[r²SCAN+rVV10//rev-vdW-DF2] atomic chlorine adsorbed as a layer on Al/Co-terminated CoAl(110), cell cross-section 0.91 nm^2 (remark: not checked against measurements; at best metastable in rev-vdW-DF2; the energy of spin polarization is rev-vdW-DF2's; the slab's lower magnetic state isn't used): adsorbate formation energy averaged over the layer, 13.2 nm⁻², with the chemical potential set by Cl2(g) = -1.57 eV
[PBEsol ΔSCF on r²SCAN+rVV10 geometries] hydroxylated (0001) surface of wurtzite ZnO with 5.6 bridging OH groups per nm², surface O atom (bonded to 4 Zn; 2.1 Å below the surface's top heavy atom; one of 6 alike) (remark: the slab has an unscreened polarization field; the slab's own field lowers the top's lines by roughly 0.2 eV against the substrate's): ΔBE(O 1s) vs. the substrate peak = -0.23 eV
[optB88-vdW//r²SCAN+rVV10] amorphous SiO2 with 4.1 OH per nm², bis(tert-butylimido)bis(dimethylamido)molybdenum adsorbed on a full inhibitor layer of bis(dimethylamino)dimethylsilane (bound by SiMe2(NMe2)2 + H* → SiC4H12N* + C2H7N; 2.1 per nm²), 1.45 nm² cell (remark: not checked against measurements; one patch of a glass that a learned potential made; the slab has a lower form): energy of molecular adsorption, with negative values meaning bound = -1.14 eV
[binary-encounter-Bethe (BEB) theory on Hartree-Fock orbitals with an ωB97M-V threshold] gaseous Ga(iPr), name: isopropylgallium (remark: not checked against measurements): Maxwellian EII rate coefficient at kT_e = 2 eV = 8.9e-16 m³/s, Maxwellian EII rate coefficient at kT_e = 3 eV = 4.6e-15 m³/s, Maxwellian EII rate coefficient at kT_e = 5 eV = 2.2e-14 m³/s, Maxwellian EII rate coefficient at kT_e = 10 eV = 9.4e-14 m³/s
[r²SCAN on r²SCAN+rVV10 geometries] bare W(110), intact adsorbed 3-hexyne, coverage 0.88 per nm²: work function after adsorption = 4.00 eV
[r²SCAN] amorphous In-Ga-Zn oxide (In:Ga:Zn = 2:2:1), O atom (bonded to 1 In and 2 Ga; 3.66 Å from the defect) at interstitial H (charge -1; as a hydroxyl; nearest metals Ga at 2.4 Å, Zn at 2.6 Å, Zn at 2.6 Å, In at 2.8 Å and Ga at 2.9 Å) (remark: such values missed their lab check; a learned potential made the glass; it may ionize in a larger cell; metals trap two of the electrons, and in HSE06 such forms are almost never as stable as charge +1): ¹⁷O NMR quadrupolar coupling parameter C_Q = 3.69 MHz, EFG asymmetry parameter η = 0.82
[ωB97M-V without VV10//ωB97X-D3(BJ)] gaseous SiMe(OSiH3), name: methyl(siloxo)silicon: permanent electric dipole moment = 0.52 D
[harmonic transition-state theory on optB88-vdW//rev-vdW-DF2] reaction cyclo[C(CHC)CCCHCH]* → cyclo[CCCCHCH]* + CHC* on Al-terminated RuAl(100) (remark: the same calculation in rev-vdW-DF2 missed its lab check on barriers): log10(k1/s⁻¹), forward step, T = 200 °C = -4.2, log10(k1/s⁻¹), forward step, T = 300 °C = -1.2, log10(k1/s⁻¹), forward step, T = 400 °C = 0.9, log₁₀(k_−1/s⁻¹), reverse step, per site with θ = 1 for each reacting adsorbate, T = 300 °C = 7.2
[ωB97M-V//ωB97X-D3(BJ)] electron-attachment-induced cleavage of vapor-phase HfF4(NH3) into neutral HfF3(NH3) and the atomic fluorine anion (remark: not checked against measurements): thermochemical threshold at 0 K = 3.73 eV
[harmonic transition-state theory on rev-vdW-DF2] elementary step N2* → 2N* on Mo(110) with a Si precoverage of 16.9 × 10¹⁴ atoms/cm², cell cross-section 1.12 nm^2 (remark: this method missed its lab check on clean surfaces' barriers; the barrier may be too high, as the path starts above the reactants' lowest state; a lower path, on which other bonds change too, may exist): log10(k1/s⁻¹), forward step, T = 200 °C = -5.8, log10(k1/s⁻¹), forward step, T = 300 °C = -3.2, log10(k1/s⁻¹), forward step, T = 400 °C = -1.4, log₁₀(k_−1/s⁻¹), reverse step, per site with θ = 1 for each reacting adsorbate, T = 300 °C = -12.6, log10 of the reactive sticking coefficient at 300 °C = -15.4
[scalar-relativistic CCSD(T)] pair of neutral Kr and Nb atoms in vacuum, lowest electronic state found, relative to the separated-atom limit (remark: not checked against measurements): interatomic potential at 0.4 Å = 4325.0 eV, interatomic potential at 0.45 Å = 3160.4 eV, interatomic potential at 0.5 Å = 2273.8 eV, interatomic potential at 0.6 Å = 1224.3 eV, interatomic potential at 0.7 Å = 722.8 eV, interatomic potential at 0.8 Å = 456.3 eV
[r²SCAN + dilute-defect thermodynamics] TaSi2 in P6222, hexagonal, Si-rich by 0.2 at.% (remark: this method missed its lab check on diffusion in compounds): apparent activation energy for diffusion parallel to c by the Si vacancy mechanism at 300 °C, formation and migration energies combined = 3.91 eV, apparent c-axis diffusion activation energy at 300 °C, Ta antisite–vacancy complex mechanism, formation plus migration = 9.64 eV, effective activation energy of Si interstitial diffusion along the c axis at 300 °C (formation + migration) = 3.66 eV
[rev-vdW-DF2] surface reaction MoO2Cl2_ad → MoO2Cl_ad + Cl_ad on Si-terminated MoSi2(112) (tetragonal phase) in the presence of 7.3 coadsorbed O per nm², cell cross-section 1.24 nm^2 (remark: this method missed its lab check on clean surfaces' barriers; the layer has a lower arrangement that the search missed; the surface itself rearranges; may include a further rebuilding of the surface; the clean surface's value is doubtful): change in transition-state energy from the clean surface, with both energies relative to the gas = -0.38 eV
[r²SCAN+rVV10//rev-vdW-DF2] CH3N(C)CCHN(CH2)CH2 adsorbed on Ni-terminated δ-Ni2Si(100) (axes b < a < c) (remark: the same calculation in rev-vdW-DF2 missed its lab check): formation energy referenced to gas-phase CH4, NH3 and H2 = 9.05 eV
[r²SCAN+rVV10] unsupported (111) nanosheet comprising 5 cationic layers of m-HfO2 (P21/c), bare slab subjected to a biaxial strain of -1.5% (remark: not checked against measurements; the k-mesh can miss a band edge): ionisation energy (mean of both faces) = 7.29 eV, electron affinity averaged over both surfaces = 2.71 eV, calculated bandgap energy (counting any surface states) = 4.58 eV
[r²SCAN+rVV10] clean Si(001)-2×1, strained by +3.0% in its plane, with its top layer of As, reaction 2 As (top layer) → As2(g) + a dimer vacancy (desorption of a group V dimer) at the two atoms of one dimer (bare As and bare As), periodic surface cell, 2.51 nm² (remark: not checked against measurements; for the first to leave a perfect terrace): reaction energy including product desorption = 6.16 eV
[r²SCAN] wurtzite-structure GaN with 16.7% of its cation sites occupied by La, (0001) layer under equibiaxial strain of 0%, one Ga40La8N48 special quasi-random cell, domain-wall-free polarity inversion through the h-BN-like layered structure (remark: the same calculation in r2SCAN+rVV10 missed its lab check; real films switch at far lower fields): theoretical intrinsic coercivity from the steepest slope of the polarization-reversal path, forward = 37.6 MV/cm, ideal coercive field from the steepest point of the switching energy profile, backward = 38.5 MV/cm
[scalar-relativistic LDA] pair of neutral O and Nb atoms in vacuum, lowest electronic state found, relative to the separated-atom limit (remark: not checked against measurements): interatomic potential at 1 Å = 31.83 eV, interatomic potential at 1.1 Å = 14.21 eV, interatomic potential at 1.2 Å = 3.649 eV, interatomic potential at 1.3 Å = -2.757 eV, interatomic potential at 1.4 Å = -6.520 eV
[r²SCAN on r²SCAN+rVV10 geometries] bare C54-TiSi2(001), C atom (in C2H5; bonded to 2 H and C, and to Si of the surface) of reacted GaEt3 (split into C4H10Ga (on Si and Ti) and C2H5 (on Si and Ti)), coverage 0.64 per nm² (remark: the thin slab distorts; the surface is metastable, as it has a lower form; other products may be lower): Bader atomic charge q(C) in the electronic ground state = -0.60 e, final-state partial charge on C from Bader analysis, including the charge of the core hole = -1.31 e, adsorbate Bader electron gain in the core-hole state (overstates charge transfer) = 0.47
[RPBE//rev-vdW-DF2] CH3CH2CH2N(CH3)CH3 adsorbed on the Ni/Si-terminated NiSi(111) surface (remark: the same calculation in rev-vdW-DF2 missed its lab check): E_ads (negative if bound) = -0.21 eV, formation energy referenced to gas-phase CH4, NH3 and H2 = 4.54 eV
[r²SCAN+rVV10 with HSE06 band edges] rhombohedral Bi2Te3 in R-3m, rhombohedral, Cl dopant on a Te site (Cl_{Te}), Wyckoff 3a site, 6-fold coordinated by Bi, mean neighbour distance 3.27 Å (remark: this method missed its lab check): highest thermodynamically stable charge state = 1 e, minimum stable charge state = 0.00 e
[r²SCAN-D4//ωB97X-D3(BJ)] gas-phase DI channel e⁻ + SO3 → 2e⁻ + SO2⁺ + O (remark: not checked against measurements): thermochemical threshold at 0 K = 15.74 eV
[DD-PBE0 on HSE06 geometries] diamond cubic Si in Fd-3m, S on Si's site next to interstitial Cl, charge 0, spin 1/2, about Cs symmetry, nucleus: Si with 4 Si at 2.34 to 2.36 Å, 3.44 Å from the atom with the most spin, mean of 2 alike: net unpaired spin inside the atomic Voronoi polyhedron = 0.021 electrons
[RPBE//rev-vdW-DF2] Cu3N in Pm-3m (remark: not checked against measurements): harmonic-phonon reaction enthalpy for formation from solid Cu and N2 gas (298 K, 1 bar) = 0.343 eV per atom
[RPBE//r²SCAN+rVV10] originally adsorbate-free Ge(100) with buckled dimer rows in p(2×2) order, with 9.4 N nm⁻² added by adsorption, reaction NH3(g) → N(surface) + 3/2 H2(g), 1.28 nm^2 surface supercell (remark: r2SCAN+rVV10 missed its lab check on metals; a rebuilt layer, which a real surface needn't reach): avg. reaction energy, zero to current coverage = 1.34 eV
[r²SCAN+rVV10] CH4 on free-standing monolayer MoS2 with 1/16 of the top-layer S atoms removed, associative (non-dissociative) adsorption at 0.72 nm⁻² (remark: not checked against measurements): adsorption energy E_ads (negative = exothermic) = -0.17 eV
[rev-vdW-DF2] the reaction C2H4* + O* → CH2CH* + OH* on Ir(211): d(C–H) at the transition state for the bond being cleaved = 1.53 Å, d(H–O) at the transition state for the incipient bond = 1.34 Å, imaginary frequency of the transition state (magnitude, rigid slab) = 1648 cm⁻¹, total net Bader charge of the adsorbed species in the TS geometry = -0.71 e, ZPE correction to Ea,fwd = -0.15 eV
[LAK on r²SCAN geometries] amorphous InGaZnO4 of low density (4.75 g/cm³), O atom (bonded to 2 Ga and 1 Zn at 1.83 to 1.95 Å), defect-free, quenched sample 8 (remark: such values missed their lab check; a learned potential made the glass; the sign means little, as η is near 1): ¹⁷O NMR quadrupolar coupling parameter C_Q = -4.79 MHz
[HSE06 ΔSCF on r²SCAN+rVV10 geometries] amorphous Si3N4 with 4.3 NH2 and 4.3 NH per nm², surface N atom (bonded to 2 H and Si, and to Zr of the adsorbate; 0.1 Å above the adsorbate-free surface's top heavy atom) beside intact adsorbed ZrCl4, coverage 0.86 per nm² (remark: its lab check passed, but had no case like this; one small patch, and a learned potential made the glass; the surface is metastable, as it has a lower form): N 1s XPS peak position on a binding-energy scale zeroed at the adsorbate-free surface's vacuum level and calibrated with one measured line = 403.37 eV, ΔBE(N 1s) vs. the substrate peak = 2.30 eV
[r²SCAN] (Ca, Ti)-codoped w-AlN with Ca on 8.33% and Ti on 8.33% of cation sites, (0001) epitaxial film, -2% biaxial strain, alloy modeled by one Al40Ca4Ti4N48 SQS (remark: not checked against measurements): ε⊥^S (static, E ⊥ c) = 8.75, static dielectric constant along c at fixed strain = 10.98
[HSE06 on r²SCAN geometries] amorphous 1:4:1 indium-gallium-zinc oxide, Ga atom (bonded to 4 O; 2.46 Å from the defect) at interstitial H (charge +1; as a hydroxyl; nearest metals Ga at 2.5 Å, In at 2.7 Å, Ga at 2.8 Å, In at 3.1 Å and Ga at 3.2 Å) (remark: such values missed their lab check; a learned potential made the glass): ⁷¹Ga quadrupole coupling C_Q (eQV_zz/h) = -11.3 MHz
[r²SCAN+rVV10] clean (100) surface of TiN, etch step NF3(g) → 2 F (each on 1 Ti) + NF (on 2 Ti) (NF3 breaking its N-F bond), 1.16 nm^2 surface supercell (remark: not checked against measurements): adsorption energy before reaction (negative if bound) = -0.51 eV, reaction energy relative to the separated reactants = -7.51 eV